First-principles data

SrCaPt₂Cd (#44) | r2SCAN | cell volume per atom 23.6 Å³ per atom
BaSiP₂O₈ (#12) | PBEsol | cell volume per atom 12.4 Å³ per atom
PbHg₃S₄ (#121) | PET-MAD-S 1.6 (machine-learned potential) | cell volume per atom 28.2 Å³ per atom
SrNiAuCd (#160), under biaxial strain of +1.5% in the (112̄0) plane | LDA | cell volume per atom 22.2 Å³ per atom